Mg3CdTe4 (P-43m), Cu(Cd), ordered phase of the alloy | r2SCAN+rVV10 with HSE06 band edges (remark: this method missed its lab check on levels) | zero phonon line (electron capture at charge 0) 1.86 eV | relaxation energy (electron capture at charge 0) 0.22 eV | mean phonon energy (electron capture at charge 0) 25 meV | lower bound on the Huang Rhys factor (electron capture at charge 0) 8.8 | classical barrier to nonradiative capture (electron capture at charge 0) 3.04 eV | emission width at 300 K (electron capture at charge 0) 0.26 eV
MgAl2O4 spinel (Fd-3m), interstitial Co | r2SCAN with HSE06 band edges (remark: a lower state may be missing) | zero phonon line (hole capture at charge +1) 3.81 eV | relaxation energy (hole capture at charge +1) 1.19 eV | mean phonon energy (hole capture at charge +1) 84 meV | lower bound on the Huang Rhys factor (hole capture at charge +1) 14.2 | classical barrier to nonradiative capture (hole capture at charge +1) 1.44 eV | emission width at 300 K (hole capture at charge +1) 0.78 eV